DFT results

Compound  Space group  Case  Theory  Computed band gap [eV]
InAl4P3As2  #160  ε_biax = +0.8% in the (0001) plane  r²SCAN  1.7